[PBEsol+D3] K2Na2PoTe in P4mm, 1 + 1 superlattice (remark: doubtful): direction-averaged hole mass mh (harmonic mean) = 0.551 m_e
[r²SCAN] Cs4Cd4P2BiSb in P4mm, m/n superlattice, m = 1, n = 1 (remark: doubtful: the k-mesh, or the interpolation on it, may be too coarse): unit-cell parameter a = 4.788 angstrom, c-axis lattice parameter = 17.73 angstrom
[r²SCAN] SrCaNb2O6 in P4/mmm, m/n superlattice, m = 2, n = 2: average DOS within approximately ±0.4 eV of the Fermi level = 0.249 states/eV per atom
[r²SCAN] PtMn4 in I4/m (remark: not the ground state; doubtful): refractive index at a wavelength of 589 nm = 3.800, refractive index at a wavelength of 193 nm = 1.146
[r²SCAN] trigonal BaSi2: reflectance R at λ = 589 nm = 39.85 %, refractive index at a wavelength of 589 nm = 3.377, absorption index k at 589 nm = 1.817, refractive index at a wavelength of 193 nm = 1.023, absorption index k at 193 nm = 2.205
[PBEsol+U] CrWMn2O8 in Amm2, m/n superlattice, m = 1, n = 1: highest spin moment of any atom = 4.521 Bohr magnetons
[HSE06] Hf3Zr3CN in P3, m/n superlattice, m = 1, n = 1: calculated energy band gap = 0.0 eV
[r2SCAN+D3(BJ)] YLuTa2S8 in P2/m, m/n superlattice, m = 1, n = 1: calculated energy band gap = 0.4 eV
[MACE-MPA-0 (machine-learned potential)] ZnCdGa2O5 in R3m, m/n superlattice, m = 1, n = 1: B0 = 139 GPa
[PET-OMat-S (machine-learned potential)] NiPtZn6 in P4/mmm, m/n superlattice, m = 1, n = 1: Hill shear modulus = 39.96 GPa, VRH Young's modulus = 107.8 GPa, VRH Poisson's ratio = 0.349
[r2SCAN0] Mg3Cd3Se2Te4 in Cm: calculated energy band gap = 2.9 eV
[SCAN] VWB2 in Imm2: average DOS within approximately ±0.4 eV of the Fermi level = 0.459 states/eV per atom
[PET-OMat-S (machine-learned potential)] HfTiCo2B6 in C2/m, 2 + 2 superlattice: B0 = 256 GPa
[HSE06] Ta2NiRh in P2/m, m/n superlattice, m = 2, n = 2: calculated energy band gap = 0.0 eV
[LAK] WPt in Pmma: volume = 16 Å^3/atom
[r²SCAN] CrFeIrPt in Pmm2, 2 + 2 superlattice (remark: not the ground state): calculated energy band gap = 0.0 eV